crystal, symmetry, system, theory, remark, result
TaRu3IrCo3, No. 115, "neutral Co vacancy (next to 4 Co, 4 Ir and 4 Ru), 32-atom host supercell", vdW-DF3-opt2, -, density of states within about 0.4 eV of the Fermi level 1.179 states/eV per atom
Hf2CoCuGe2 (11-20), No. 156, t_film = 8.1 Å, PET-OMat-S (machine-learned potential), -, surface energy 1.72 J/m2
CaPt4Ge2, No. 136, "neutral Pt-on-Ge antisite, 28-atom simulation cell, with respect to the elemental phases", MACE-MPA-0 (machine-learned potential), -, defect formation energy 1.32 eV
Mg3Nb2O8, C2/m, "F substituting for O (next to 1 Nb), 1 in 16", DFT-PBEsol, -, net spin moment of the cell 1 μB
ordered MgIn0.8Al0.2 (110), No. 123, t_film = 6.8 Å, MS-PBEl, -, work function 3.81 eV
MnIr3, No. 221, -, DFT-PBEsol, -, lattice constant a 3.775 Å; density 19.49 g/cm³; mean distance to the nearest neighbour 2.670 Å; mean distance from Mn to its 12 nearest neighbours 2.670 Å
Nb6RhAu, No. 200, "Cd dopant on an Au site, 1/4 substitution", vdW-DF2, -, density of states within about 0.4 eV of the Fermi level 1.028 states/eV per atom
InSnSb, No. 156, "Mg dopant on an In site, 1/9 substitution", optB88-vdW, doubtful: it includes the strain energy of another functional's geometry, substitution energy -0.25 eV